First-principles data

isolated system of one neutral vanadium atom and one neutral iodine atom, lowest state identified, atoms colliding head-on, vs. initial relative kinetic energy
functional: scalar-relativistic LDA
remark: not checked against measurements
r_min at 1 eV: 1.871 Å
r_min at 3 eV: 1.798 Å
r_min at 10 eV: 1.636 Å
r_min at 30 eV: 1.415 Å
r_min at 100 eV: 1.129 Å
r_min at 300 eV: 0.865 Å

Ruddlesden-Popper Sr2TiO4 with 2 Al for Ti and 1 O vacancy in 4 formula units, lowest arrangement found, stress-free, space group Cmmm
functional: r2SCAN+rVV10
remark: not checked against measurements
average Sr bond length: 2.631 Å
d_min of Sr bonds: 2.436 Å
effective coordination number (ECoN) of Sr: 8
largest deviation of Sr from its ideal lattice site: 0.10 Å
average Al bond length: 1.860 Å
d_min of Al bonds: 1.759 Å

single Ru atom adsorbed on Rh(111) at a biaxial strain of −1.5%
functional: r2SCAN+rVV10
remark: this method missed its lab check on metal adatoms; the slab's magnetism may be an artefact
energy change on adsorbing an isolated atom on the surface (negative if bound): -4.565 eV

gas-phase reaction SiH3(StBu) → SiH3 + StBu
functional: a collision-limit estimate on CCSD(T)//PBE0-D3(BJ)
remark: not checked against measurements
maximum possible log10 k∞ at 200 °C, k∞ in s⁻¹: -20.2
maximum possible log10 k∞ at 300 °C, k∞ in s⁻¹: -13.5
maximum possible log10 k∞ at 400 °C, k∞ in s⁻¹: -8.8

SiO2 layer on Si(001), Si dangling bond (backed by three Si, a model of the Pb1 centre) with added CH3 near the interface, depth in Si = 0.7 Å, relative to interface 2
functional: r²SCAN
remark: one site in one model; the site was built around H, so may be tight; a lower structure may be missing; not checked against measurements
CH3 binding energy (positive = bound) vs. the free radical, charge state 0 before and after: 2.82 eV
binding energy (positive if bound) relative to a free CH3 radical (Fermi level at the VBM of Si): 2.82 eV
binding energy (positive if bound) relative to a free CH3 radical (Fermi level at mid-gap of Si): 2.82 eV
binding energy (positive if bound) relative to a free CH3 radical (Fermi level at the CBM of Si): 2.75 eV

gas-phase reaction WCl(OH)5 → WCl(OH)4 + OH
functional: a collision-limit estimate on CCSD(T)//PBE0-D3(BJ)
remark: not checked against measurements
maximum possible log10 k∞ at 200 °C, k∞ in s⁻¹: -16.0
maximum possible log10 k∞ at 300 °C, k∞ in s⁻¹: -10.0
maximum possible log10 k∞ at 400 °C, k∞ in s⁻¹: -5.9

dissociation of SiHN(C(CH3)(NCH3))(CH3)* into SiN(C(CH3)(NCH3))(CH3)* and H* on Si-terminated IrSi(011) (b < a < c setting)
functional: harmonic transition-state theory on optB88-vdW//rev-vdW-DF2
remark: the same calculation in rev-vdW-DF2 missed its lab check on barriers
log10(k1/s⁻¹), forward step, T = 200 °C: 6.1
log10(k1/s⁻¹), forward step, T = 300 °C: 7.3
log10(k1/s⁻¹), forward step, T = 400 °C: 8.2
log10 kb (s⁻¹ per site, unit coverages) at 300 °C: 7.0

AlN, silicon interstitial defect (Si_i), defects of charge +2 at 1×10²⁰ cm⁻³, no scattering by free electrons or holes, mean over crystal directions
functional: r2SCAN + T-matrix and Boltzmann transport
remark: this method missed its lab check on dopants that give free carriers; the defect's scattering is probably a little low; rough, as a distortion around the defect is nearly unstable
κ_lat at 300 K with defect-induced IFC changes alone (defect mass set to zero): 121 W/m-K

4H-SiC, complex of a silicon-site vacancy and a boron dopant on a silicon site (V_Si–B_Si), both defect sites at hexagonal (h) Si positions, net magnetization 3 μB in charge state -2 and 2 μB in charge state -3, with charge state -3 in a metastable structure
functional: HISS
remark: the spin is unsure; the pair isn't bound at some charges; from an extrapolated curve; such barriers missed their lab check, and real ones can be far lower
classical barrier for electron capture at charge state -2 (configuration-coordinate diagram): 0.02 eV

bare tungsten(110), MoCl5 adsorbed on a full inhibitor layer of 1,3-diisopropylimidazol-2-ylidene (bound by IiPr → C9H15N2* + ½ H2; 1.3 per nm²), surface cell area 1.48 nm²
functional: transition-state theory on r2SCAN+rVV10
remark: not checked against measurements; the inhibitors move aside, over an unknown barrier; with estimated vibrations
kB T² d ln k_des/dT for molecular desorption at 400 °C: 6.04 eV
base-10 logarithm of the Arrhenius A factor for non-dissociative desorption in s⁻¹ at 400 °C: 18.7
log10 k_des (k_des in s⁻¹) for desorption of the intact molecule at 250 °C: -39.5
log10 k_des (k_des in s⁻¹) for desorption of the intact molecule at 400 °C: -26.6
log10 k_des (k_des in s⁻¹) for desorption of the intact molecule at 550 °C: -18.3

InGaZnO4 (amorphous, low density, 5.53 g/cm³), Ga atom (bonded to 4 O; 2.87 Å from the defect) at interstitial H (charge -1; as a hydroxyl; nearest metals Zn at 2.5 Å, Zn at 2.5 Å, In at 2.6 Å, Ga at 2.7 Å and Ga at 2.9 Å)
functional: LAK on r2SCAN geometries
remark: such values missed their lab check; a learned potential made the glass; metals trap two of the electrons, and in HSE06 such forms are almost never as stable as charge +1
⁷¹Ga quadrupolar coupling constant C_Q: -14.3 MHz

Si, substitutional sulfur impurity (S_Si)
functional: r2SCAN with HSE06 band edges
remark: a further charge may be stable
max. stable charge state q: 2 e
q_min (lowest stable charge state): 0.00 e

alpha-quartz GeO2 in P3121, interstitial Si
functional: r²SCAN
remark: the guest may have taken a host atom's site; this charge state isn't settled
nearest-neighbour Si–O distance, charge state +4: 1.58 Å
nearest-neighbour Si–O distance, charge state +3: 1.61 Å
nearest-neighbour Si–O distance, charge state +2: 1.59 Å

GaSb
functional: GGA-PBEsol
cell length a: 6.127 Å
experimental value: a = 6.095 Å (sphalerite, 298 K)

one Al atom on an unsupported 1H-MoS2 monolayer in which a single Mo is replaced with Re, where the atom settles on the sheet
functional: r2SCAN+rVV10
remark: this method missed its lab check
absolute out-of-plane displacement from the sheet mid-plane: 3.26 Å

a-SiO2 with F at an areal density of 4.1 × 10¹⁴ cm⁻², etch step (*O)2SiF2 + HF(g) + HF(g) → (*O)SiF3 + *OH + HF(g) (HF breaking the Si-O back bond, with a second HF as the proton's relay), site: Si, initial bonds: F 1.56 Å, F 1.58 Å, O 1.60 Å, O 1.61 Å, bond broken: 1.61 Å, cell area: 1.45 nm²
functional: rev-vdW-DF2//r2SCAN+rVV10
remark: not checked against measurements; a lower adsorbed state, with the proton already passed, may exist; one patch of a glass that a learned potential made; one site of one small amorphous model; the surface is metastable, as it has a lower form
total adsorption energy of the two co-adsorbed reactants (negative for exothermic adsorption): -0.71 eV

fluorine-modified amorphous Al2O3 (bare starting surface, 9.9 substitutions/nm², each replacing one O with 2 F), 1.11 nm² supercell
functional: r2SCAN+rVV10
remark: a rebuilt layer, which a real surface needn't reach; one patch of a glass that a learned potential made; the slab may be too thin
no. of broken back bonds (whole cell): 3

freestanding 6-cation-layer (100) slab cleaved from bulk C2/m β-Ga2O3, indexed on a 12.2 × 3.0 × 5.8 Å cell, 2×1 cell, with 1 × (O replaced by 2 Cl) on each face per 35 Å² cell
functional: r2SCAN+rVV10
remark: not checked against measurements
ECN of cation layer 1 from each surface, averaged over the two sides: 4.1
ECN of cation layer 2 from each surface, averaged over the two sides: 4.9
ECN of cation layer 3 from each surface, averaged over the two sides: 4.9

isolated system of one neutral argon atom and one neutral ruthenium atom, lowest-energy state found, classical scattering from the repulsive branch, Ar incident on Ru at rest, as a function of laboratory energy
functional: scalar-relativistic r2SCAN
remark: not checked against measurements
Sn at 140 eV: 219 eV Å²
Sn at 419 eV: 406 eV Å²
Sn at 1395 eV: 721 eV Å²
Sn at 4186 eV: 1050 eV Å²

layered hexagonal (held flat) Al0.67Sc0.33N with Ge on 18.8% of the cation sites and compensating vacancies on 6.25% of the cation sites, stress-free, one quasi-random Al20Sc16Ge9N48 cell
functional: r2SCAN+rVV10
volume per cation: 22.25 Å^3
c/a ratio: 1.262

isolated system of one neutral molybdenum atom and one neutral xenon atom, lowest state identified, atoms colliding head-on, vs. initial relative kinetic energy
functional: scalar-relativistic PBE0
remark: not checked against measurements
r_min at 1000 eV: 0.713 Å
r_min at 3000 eV: 0.511 Å

initially clean Cu(100) after adsorption of 1.0 Cl atoms per nm², reaction 1/2 Cl2(g) → Cl(surface), 1.01 nm² supercell
functional: rev-vdW-DF2//r2SCAN+rVV10
remark: r2SCAN+rVV10 missed its lab check
coverage-averaged reaction energy, 0 → this coverage: -2.07 eV

Cr(CO)6 precursor or gas species adsorbed on hydroxylated anatase TiO2(001), terminal OH site density 4.7/nm², associative (non-dissociative) adsorption at 0.78 nm⁻²
functional: ωB97M-V//r2SCAN+rVV10
remark: not checked against measurements; the real surface's reconstruction is left out
adsorption energy (negative if bound): -0.58 eV

clean (110)-oriented RuAl surface, surface Al atom (bonded to 6 Ru and Al, and to O of the adsorbate; 0.2 Å above the adsorbate-free surface's top heavy atom) beside reacted RuO4 (split into O2Ru (on Al and Ru) and 2 × O (on Al and Ru)), coverage 1.00 × 10¹⁴ cm⁻²
functional: PBEsol ΔSCF on r2SCAN+rVV10 geometries
remark: its lab check passed, but had no case like this; its calibration, in a metal, may not carry over; other products may be lower
Al 2p3/2 core-level binding energy relative to EF (calibrated against one experimental peak): 72.15 eV

clean (110)-oriented NiAl surface, F atom (in F5W; bonded to W; one of 2 alike) of reacted WF6 (split into F5W (on Al and Ni) and F (on Al)), coverage 1.08 × 10¹⁴ cm⁻²
functional: RPBE ΔSCF on r2SCAN+rVV10 geometries
remark: its lab check passed, but had no case like this; other products may be lower
F 1s core-level binding energy relative to EF (calibrated against one experimental peak): 684.51 eV

(0001) surface of β-Si3N4 bearing 6.0 NH2 and 6.0 NH per square nanometer, band of the symmetric N-H stretch of hydrogen-bonded NH2 bonded to Si (one mode per cell) at the reacting site before the step N-MoCl4* + NH3 → N-MoCl3(NH2)* + HCl (earlier: MoCl5 binds at N-H and loses Cl as HCl; one surface proton had also moved), 1.5 nm² surface cell
functional: GGA-PBEsol
mean length of the bonds involved in the stretch: 1.028 Å

clean (111) surface of iridium, surface Ir atom (bonded to 9 Ir, and to N of the adsorbate; 0.1 Å above the adsorbate-free surface's top heavy atom; one of 3 alike) beside intact adsorbed NO, coverage 0.98 × 10¹⁴ cm⁻²
functional: r2SCAN+rVV10
d_min(Ir–Ir): 2.67 Å
max. Ir-Ir bond distance: 2.80 Å
bond length between surface Ir and adsorbate N: 2.05 Å

pyridine adsorbed on Ge(100)-(2×1), with one H on each dimer atom, associative (non-dissociative) adsorption at 0.78 nm⁻²
functional: r2SCAN+rVV10
slab deformation energy: 0.01 eV
molecular deformation energy on adsorption: 0.01 eV
interaction energy between the distorted adsorbate and distorted surface: -0.32 eV
nonlocal correlation contribution to the adsorption energy (dispersion): -0.19 eV

the reaction cyclo[C(CH2CH3)CH2CH2CH2CH2CH]* → cyclo[C(CH2CH3)CH2CH2CH2CHCH]* + H* on Mo(111)
functional: optB88-vdW//rev-vdW-DF2
remark: the same calculation in rev-vdW-DF2 missed its lab check
activation energy (Ea) relative to the adsorbed reactant state: 0.20 eV
Ea,app (from the gas-phase reactant): -1.21 eV

non-crystalline HfO2 with 6.7 surface OH groups per square nanometer, H2O adsorbed on a full inhibitor layer of ethanol (bound by EtOH + OH* → C2H5O* + H2O; 5.9 per nm²), surface cell area 1.19 nm²
functional: optB88-vdW//r2SCAN+rVV10
remark: r2SCAN+rVV10 missed its lab check on layers' densities and losses; one patch of a glass that a learned potential made; the reference surface relaxed to a lower form
molecular adsorption energy (negative if bound): -1.06 eV

[1-100](11-24) STGB of hcp Ru
functional: RPBE
remark: not checked against measurements
W_sep (work of separation): 4.22 J/m2

a single Co adatom on Ta(110) under 3% of biaxial tension
functional: r2SCAN+rVV10
remark: not checked against measurements; functionals disagree on its spin
hopping barrier along the easiest diffusion direction: 0.552 eV